Within B3LYP-D4/C-PCM, the first transition state in the aqueous cleavage of the Si-F bond of Si(OH)3-F by acid hydrolysis with H3O⁺ (4 further explicit waters, etchant at 1 mol/L, associative path; at this point: Si-O forms) is found to have a Si–F distance to the leaving group of 1.620 Å, a magnitude of the unstable-mode frequency of 89 cm-1, a length of the partially formed Si-O bond of 2.576 Å and an angle between the incoming and leaving groups at the reaction center of 176 degrees.